compound	symmetry	theory	result
Ca1 P2 Pd5	Immm, no. 71	r²SCAN	dNN(Pd–P) 2.29 Å; dNN(Ca–P) 3.11 Å
La4O4Te3	Amm2	r²SCAN	dNN(La–O) 2.35 Å; shortest Te–Te distance 2.86 Å
Lu1 Na3 O7 Si2	P6_3/m, no. 176	r²SCAN	dNN(Si–O) 1.61 Å; dNN(Lu–O) 2.19 Å; dNN(Na–O) 2.24 Å
Ca3 In1 Na3 P4	P6_3mc, no. 186	r²SCAN	dNN(In–P) 2.53 Å; dNN(Na–P) 2.79 Å; dNN(Ca–P) 2.90 Å
Bi1 Na2 S4 Sc1	P2/m, no. 10	r²SCAN	dNN(Sc–S) 2.63 Å; dNN(Bi–S) 2.79 Å; dNN(Na–S) 2.83 Å
Ag3 Au1 La3	Imm2, no. 44	r²SCAN	dNN(Ag–Au) 2.74 Å; shortest Ag–Ag distance 2.80 Å; dNN(La–Au) 3.16 Å; dNN(La–Ag) 3.17 Å
Pt4 Si4 Y3	Immm, no. 71	r²SCAN	dNN(Pt–Si) 2.46 Å; dNN(Y–Si) 2.93 Å
In2 Ni2 Y1	P4/nmm, no. 129	r²SCAN	dNN(Ni–In) 2.45 Å; dNN(Y–Ni) 3.20 Å
Mn1 Te6 Ti2	P-3m1, no. 164	r2SCAN+rVV10	dNN(Mn–Te) 2.69 Å; dNN(Ti–Te) 2.77 Å
Al1 Ir5	Cmmm, no. 65	r²SCAN	shortest Ir–Ir distance 2.67 Å; dNN(Ir–Al) 2.70 Å
Ge1 La1 Ni2 Sb1	P4/nmm, no. 129	r²SCAN	dNN(Ni–Ge) 2.41 Å; dNN(Ni–Sb) 2.54 Å; dNN(La–Ge) 3.21 Å
Li4 O6 Ta1 V1	C2, no. 5	r2SCAN+U	dNN(Ta–O) 1.96 Å; dNN(V–O) 1.98 Å; dNN(Li–O) 2.09 Å
Er2 Tb1 Te6 Tl3	C2/m, no. 12	r2SCAN+rVV10	dNN(Er–Te) 3.06 Å; dNN(Tb–Te) 3.09 Å; dNN(Tl–Te) 3.41 Å
Nb1 W1	Fd-3m, no. 227	r²SCAN	shortest Nb–Nb distance 2.79 Å; shortest W–W distance 2.79 Å
YMg2Ga6	P6/mmm	r²SCAN	shortest Ga–Ga distance 2.48 Å; dNN(Mg–Ga) 3.04 Å; dNN(Y–Ga) 3.08 Å
Ca2 In3 Y1	P4/mmm, no. 123	r²SCAN	dNN(Y–In) 3.25 Å; dNN(Ca–In) 3.31 Å